DFT results

Formula, System, Functional, Remark, Infrared intensity per cell for polarization perpendicular to the surface [km/mol]
(101)-oriented alpha-cristobalite SiO2 with 4.9 Q3 Si-OH surface sites per nm², "band of the O-H stretch of hydrogen-bonded OH bonded to Si (one mode per cell) at the reacting site before the step O-HfCl2(OH)* + H2O → O-HfCl(OH)2* + HCl (earlier: HfCl4 binds at O-H and loses Cl as HCl, then H2O replaces the grafted group's Cl with OH, releasing HCl), cell covering 1.6 square nanometres", PBEsol, not checked against measurements, 330